We ran r²SCAN+rVV10 on Rb3Ce2AcSe6 (C2/m) and found that its 4p-projected electron count per Rb site in the occupied bands is 6.0, its band center ε_4p − E_VBM of occupied Rb states is -11.55 eV, its 5d-projected electron count per Ce site in the occupied bands is 1.7, its 4f-projected electron count per Ce site in the occupied bands is 1.2, its band center ε_4f − E_VBM of occupied Ce states is -0.21 eV and its 6d-projected electron count per Ac site in the occupied bands is 1.8.

We ran r2SCAN on BaBe2Ge2O7 (Pmn21) and found that its 5p-projected electron count per Ba site in the occupied bands is 5.9, its band center ε_5p − E_VBM of occupied Ba states is -10.05 eV, its 4s-projected electron count per Ge site in the occupied bands is 0.6, its band center ε_4s − E_VBM of occupied Ge states is -6.75 eV, its 4p-projected electron count per Ge site in the occupied bands is 1.0 and its band center ε_4p − E_VBM of occupied Ge states is -3.75 eV.

When As2 Ca1 Cu1 Ni1 (I-4m2) is calculated with r2SCAN, the 4p-projected electron count per As site in the occupied bands is 4.1 and the centroid of the occupied As 4p PDOS (E_F = 0) is -4.31 eV.

We ran r²SCAN+U on Ir1 Mn1 O6 Sc1 (P-31c) and found that its 2p-projected electron count per O site in the occupied bands is 4.9 and its centroid of the occupied O 2p PDOS (E_F = 0) is -3.68 eV.

When Ac6TcO12 (R-3) is calculated with r2SCAN, the 2p-projected electron count per O site in the occupied bands is 4.7 and the band center ε_2p − E_VBM of occupied O states is -2.69 eV.

When Co2 La3 Sn4 (C2/m) is calculated with r2SCAN, the 5s-projected electron count per Sn site in the occupied bands is 1.4, the centroid of the occupied Sn 5s PDOS (E_F = 0) is -7.48 eV, the 5p-projected electron count per Sn site in the occupied bands is 2.9 and the centroid of the occupied Sn 5p PDOS (E_F = 0) is -2.32 eV.

We ran r2SCAN on Al1 Cu2 Ga2 (Pmmn) and found that its 3p-projected electron count per Al site in the occupied bands is 2.3 and its centroid of the occupied Al 3p PDOS (E_F = 0) is -4.66 eV.

When Mo1 S2 Se2 W1 (P-6m2) is calculated with r²SCAN+rVV10, the 3p-projected electron count per S site in the occupied bands is 4.3 and the band center ε_3p − E_VBM of occupied S states is -4.30 eV.

When Y5Ru (C2/m) is calculated with r2SCAN, the 4d-projected electron count per Y site in the occupied bands is 2.0, the centroid of the occupied Y 4d PDOS (E_F = 0) is -1.25 eV, the 4d-projected electron count per Ru site in the occupied bands is 7.5 and the centroid of the occupied Ru 4d PDOS (E_F = 0) is -1.93 eV.

When Al1 Ca2 Ga2 Pd5 (P4/mbm) is calculated with r2SCAN, the 3p-projected electron count per Al site in the occupied bands is 2.3 and the centroid of the occupied Al 3p PDOS (E_F = 0) is -3.06 eV.

We ran r²SCAN+rVV10 on Ce1 K2 Se4 Y1 (P2/m) and found that its 4p-projected electron count per Se site in the occupied bands is 4.9 and its band center ε_4p − E_VBM of occupied Se states is -2.83 eV.

We ran r2SCAN on Zr2GeC MAX phase and found that its 4d-projected electron count per Zr site in the occupied bands is 2.9, its 4s-projected electron count per Ge site in the occupied bands is 1.5, its centroid of the occupied Ge 4s PDOS (E_F = 0) is -8.62 eV, its 4p-projected electron count per Ge site in the occupied bands is 2.8, its centroid of the occupied Ge 4p PDOS (E_F = 0) is -2.68 eV and its 2p-projected electron count per C site in the occupied bands is 3.3.

When Fe4 Mo1 Ni1 (F-43m) is calculated with r2SCAN, the 4d-projected electron count per Mo site in the occupied bands is 5.3, the centroid of the occupied Mo 4d PDOS (E_F = 0) is -2.89 eV, the 3d-projected electron count per Fe site in the occupied bands is 6.8, the centroid of the occupied Fe 3d PDOS (E_F = 0) is -2.65 eV, the 3d-projected electron count per Ni site in the occupied bands is 8.8 and the centroid of the occupied Ni 3d PDOS (E_F = 0) is -1.85 eV.

When Ba1 Mg3 Ni1 (Pm-3m) is calculated with r2SCAN, the 5p-projected electron count per Ba site in the occupied bands is 6.0, the centroid of the occupied Ba 5p PDOS (E_F = 0) is -13.96 eV, the 3d-projected electron count per Ni site in the occupied bands is 9.2 and the centroid of the occupied Ni 3d PDOS (E_F = 0) is -1.55 eV.

When Bi1 Ca1 O5 Ti1 (P21/c) is calculated with r2SCAN, the 6s-projected electron count per Bi site in the occupied bands is 1.4, the centroid of the occupied Bi 6s PDOS (E_F = 0) is -8.70 eV, the 6p-projected electron count per Bi site in the occupied bands is 1.2, the centroid of the occupied Bi 6p PDOS (E_F = 0) is -4.53 eV, the 3d-projected electron count per Ti site in the occupied bands is 2.0 and the centroid of the occupied Ti 3d PDOS (E_F = 0) is -3.43 eV.

We ran r²SCAN+rVV10 on Ba4 Pt1 (P2/m) and found that its 5p-projected electron count per Ba site in the occupied bands is 6.0, its centroid of the occupied Ba 5p PDOS (E_F = 0) is -14.47 eV, its 5d-projected electron count per Pt site in the occupied bands is 9.5 and its centroid of the occupied Pt 5d PDOS (E_F = 0) is -3.18 eV.

We ran r²SCAN+U on In2 Mn1 O6 Zn1 (R3) and found that its 3d-projected electron count per Zn site in the occupied bands is 9.9, its band center ε_3d − E_VBM of occupied Zn states is -4.33 eV, its 3d-projected electron count per Mn site in the occupied bands is 4.8, its band center ε_3d − E_VBM of occupied Mn states is -3.65 eV, its 5s-projected electron count per In site in the occupied bands is 0.5 and its band center ε_5s − E_VBM of occupied In states is -4.77 eV.

When In3 Sn3 U2 (Pmmm) is calculated with r2SCAN, the 5p-projected electron count per In site in the occupied bands is 1.8, the centroid of the occupied In 5p PDOS (E_F = 0) is -3.27 eV, the 5s-projected electron count per Sn site in the occupied bands is 1.3, the centroid of the occupied Sn 5s PDOS (E_F = 0) is -7.24 eV, the 5p-projected electron count per Sn site in the occupied bands is 2.4 and the centroid of the occupied Sn 5p PDOS (E_F = 0) is -2.97 eV.

We ran r2SCAN on Ga1 Ru1 Sc1 (P-62m) and found that its 3d-projected electron count per Sc site in the occupied bands is 1.8, its centroid of the occupied Sc 3d PDOS (E_F = 0) is -2.14 eV, its 4d-projected electron count per Ru site in the occupied bands is 7.6, its centroid of the occupied Ru 4d PDOS (E_F = 0) is -2.07 eV, its 4s-projected electron count per Ga site in the occupied bands is 1.2 and its centroid of the occupied Ga 4s PDOS (E_F = 0) is -6.84 eV.

When In1 Nb8 (I4/mmm) is calculated with r2SCAN, the 4d-projected electron count per Nb site in the occupied bands is 4.2, the centroid of the occupied Nb 4d PDOS (E_F = 0) is -1.77 eV, the 5s-projected electron count per In site in the occupied bands is 1.0, the centroid of the occupied In 5s PDOS (E_F = 0) is -6.43 eV, the 5p-projected electron count per In site in the occupied bands is 2.3 and the centroid of the occupied In 5p PDOS (E_F = 0) is -2.70 eV.

We ran r2SCAN on Cu4 Ir1 Y1 (F-43m) and found that its 4d-projected electron count per Y site in the occupied bands is 2.4, its centroid of the occupied Y 4d PDOS (E_F = 0) is -3.01 eV, its 5d-projected electron count per Ir site in the occupied bands is 8.3, its centroid of the occupied Ir 5d PDOS (E_F = 0) is -2.00 eV, its 3d-projected electron count per Cu site in the occupied bands is 9.7 and its centroid of the occupied Cu 3d PDOS (E_F = 0) is -3.20 eV.

When Al4 Ba3 F4 O16 Sr9 (P422) is calculated with r2SCAN, the 2p-projected electron count per F site in the occupied bands is 5.8 and the band center ε_2p − E_VBM of occupied F states is -4.61 eV.

When Au1 Pt2 Sr2 (Immm) is calculated with r2SCAN, the 5d-projected electron count per Pt site in the occupied bands is 9.4, the centroid of the occupied Pt 5d PDOS (E_F = 0) is -2.85 eV, the 5d-projected electron count per Au site in the occupied bands is 9.8 and the centroid of the occupied Au 5d PDOS (E_F = 0) is -4.63 eV.

When TmCuB5O10 (Ibam) is calculated with r²SCAN+U, the 2p-projected electron count per O site in the occupied bands is 4.9 and the band center ε_2p − E_VBM of occupied O states is -3.56 eV.